Calculated properties

formula & space group & system & functional & remark & result \\
\hline
hafnium(IV) silicate & I41/amd, #141 & pair made of N replacing O and Ti replacing Hf (N_{O}–Ti_{Hf}), charge 0, spin 1/2, about Cs symmetry, nucleus: N with 1 Si at 1.73 Å, 1 Ti at 2.06 Å and 1 Hf at 2.31 Å, part of the defect and with the most spin & DD-PBE0 on HSE06 geometries & - & isotropic part of the nitrogen-14 hyperfine tensor 26.7 MHz; axial part b of the ¹⁴N hyperfine interaction (A∥ = a_iso + 2b) 38.7 MHz; CQ(¹⁴N) 5.65 MHz; spin density integrated over the atom's Voronoi cell 0.879 electrons \\
aluminium nitride & - & Ir replacing Al (Ir_{Al}), charge -2, spin 1, about C3v symmetry, nucleus: N with 3 Al at 1.82 to 1.83 Å and 1 Ir at 2.25 Å, 2.25 Å from the atom with the most spin, mean of 3 alike & r2SCAN on HSE06 geometries & in a test radical the isotropic part was over 25% off the all-electron value & isotropic part of the nitrogen-14 hyperfine tensor 9.78 MHz; axial part b of the ¹⁴N hyperfine interaction (A∥ = a_iso + 2b) 2.08 MHz \\
BN & F-43m & Mn on B's site, charge 0, spin 2, about D2d symmetry, nucleus: N with 3 B at 1.50 to 1.54 Å and 1 Mn at 1.81 Å, 1.81 Å from the atom with the most spin, mean of 4 alike & PBEsol on HSE06 geometries & the ground state is unsure & isotropic part of the nitrogen-14 hyperfine tensor -0.79 MHz; axial part b of the ¹⁴N hyperfine interaction (A∥ = a_iso + 2b) 0.91 MHz; CQ(¹⁴N) -1.41 MHz; spin density integrated over the atom's Voronoi cell 0.088 electrons \\
gallium mononitride & - & pair made of Mn replacing Ga and a N self-interstitial (Mn_{Ga}–N_{i}), charge 0, spin 5/2, about C1 symmetry, nucleus: N with 1 N at 1.30 Å, 1 Ga at 1.85 Å and 1 Mn at 1.89 Å, part of the defect, 1.89 Å from the atom with the most spin & DD-PBE0 on HSE06 geometries & a state with opposed spins is lower; not HSE06's ground state & isotropic part of the nitrogen-14 hyperfine tensor 3.57 MHz; axial part b of the ¹⁴N hyperfine interaction (A∥ = a_iso + 2b) 6.98 MHz; CQ(¹⁴N) -1.64 MHz; spin density integrated over the atom's Voronoi cell 0.519 electrons \\
zinc-blende GaP & F-43m & N on P's site next to a vacancy of P, charge 0, spin 1/2, about C1 symmetry, nucleus: N with 4 Ga at 2.03 to 2.06 Å, part of the defect, 2.06 Å from the atom with the most spin & PBEsol on HSE06 geometries & this charge is never the stable one & isotropic part of the nitrogen-14 hyperfine tensor 38.3 MHz; axial part b of the ¹⁴N hyperfine interaction (A∥ = a_iso + 2b) 2.74 MHz; CQ(¹⁴N) -0.39 MHz; spin density integrated over the atom's Voronoi cell 0.073 electrons \\
beta-trisilicon tetranitride & - & pair made of Ge replacing Si and Ge replacing Si (Ge_{Si}–Ge_{Si}), charge -1, spin 1/2, about C1 symmetry, nucleus: N with 2 Si at 1.66 to 1.69 Å and 1 Ge at 1.93 Å, 1.93 Å from the atom with the most spin & HSE06 & this charge is never the stable one & isotropic part of the nitrogen-14 hyperfine tensor 89.7 MHz; axial part b of the ¹⁴N hyperfine interaction (A∥ = a_iso + 2b) 7.28 MHz; CQ(¹⁴N) -1.86 MHz; quadrupolar asymmetry parameter ηQ 0.25; spin density integrated over the atom's Voronoi cell 0.168 electrons; s-orbital spin population in the atom's PAW sphere 0.029 electrons \\
ZrSiO4 & I41/amd & F on O's site next to N on O's site, charge +1, spin 1/2, about Cs symmetry, nucleus: N with 1 Si at 1.74 Å and 2 Zr at 2.22 to 2.30 Å, part of the defect and with the most spin & PBEsol on HSE06 geometries & - & isotropic part of the nitrogen-14 hyperfine tensor 17.4 MHz; axial part b of the ¹⁴N hyperfine interaction (A∥ = a_iso + 2b) 35.2 MHz; CQ(¹⁴N) 5.21 MHz; spin density integrated over the atom's Voronoi cell 0.792 electrons \\
bixbyite indium sesquioxide & Ia-3, #206 & pair made of N replacing O and Zn replacing In (N_{O}–Zn_{In}), charge -1, spin 1/2, on the In site with 6 O at a mean 2.19 Å, about C1 symmetry, nucleus: N with 3 In at 2.11 to 2.16 Å, part of the defect and with the most spin & HSE06 & - & isotropic part of the nitrogen-14 hyperfine tensor 27.1 MHz; axial part b of the ¹⁴N hyperfine interaction (A∥ = a_iso + 2b) 38.9 MHz; CQ(¹⁴N) 4.83 MHz; quadrupolar asymmetry parameter ηQ 0.05; spin density integrated over the atom's Voronoi cell 0.890 electrons; s-orbital spin population in the atom's PAW sphere 0.021 electrons \\
monoclinic ZrO2 & P21/c & N on O's site next to Sr on Zr's site, charge +2, spin 1/2, on the O site with 3 Zr at a mean 2.09 Å, about C1 symmetry, nucleus: N with 2 O at 1.34 to 1.36 Å and 2 Zr at 2.41 to 2.63 Å, part of the defect and with the most spin & r2SCAN on HSE06 geometries & in a test radical the isotropic part was over 25% off the all-electron value & isotropic part of the nitrogen-14 hyperfine tensor 56.2 MHz; axial part b of the ¹⁴N hyperfine interaction (A∥ = a_iso + 2b) 39.9 MHz \\
sinoite (disilicon dinitride oxide) & - & Ni replacing Si (Ni_{Si}), charge 0, spin 2, about C1 symmetry, nucleus: N with 2 Si at 1.75 to 1.76 Å and 1 Ni at 1.90 Å, 1.9 Å from the atom with the most spin & PBEsol on HSE06 geometries & - & isotropic part of the nitrogen-14 hyperfine tensor 11.6 MHz; axial part b of the ¹⁴N hyperfine interaction (A∥ = a_iso + 2b) 4.28 MHz; CQ(¹⁴N) 1.29 MHz; spin density integrated over the atom's Voronoi cell 0.648 electrons \\
β-gallia & - & pair made of N replacing O and Sn replacing Ga (N_{O}–Sn_{Ga}), charge +1, spin 1/2, on the Ga site with 6 O at a mean 2.00 Å and the O site with 3 Ga at a mean 1.87 Å, about Cs symmetry, nucleus: N with 2 Ga at 1.89 Å and 1 Sn at 2.05 Å, part of the defect and with the most spin & DD-PBE0 on HSE06 geometries & - & isotropic part of the nitrogen-14 hyperfine tensor 34.6 MHz; axial part b of the ¹⁴N hyperfine interaction (A∥ = a_iso + 2b) 41.4 MHz; CQ(¹⁴N) 4.16 MHz; spin density integrated over the atom's Voronoi cell 0.882 electrons \\
hafnium dioxide & Pca21, #29 & pair made of Al replacing Hf and N replacing O (Al_{Hf}–N_{O}), charge +1, spin 1/2, on the O site with 3 Hf at a mean 2.10 Å, about C1 symmetry, nucleus: N with 1 O at 1.41 Å, 1 Al at 1.93 Å and 1 Hf at 2.34 Å, part of the defect and with the most spin & DD-PBE0 on HSE06 geometries & the electron may be partly the host's own & isotropic part of the nitrogen-14 hyperfine tensor 31.3 MHz; axial part b of the ¹⁴N hyperfine interaction (A∥ = a_iso + 2b) 42.0 MHz; CQ(¹⁴N) -6.70 MHz; spin density integrated over the atom's Voronoi cell 0.808 electrons \\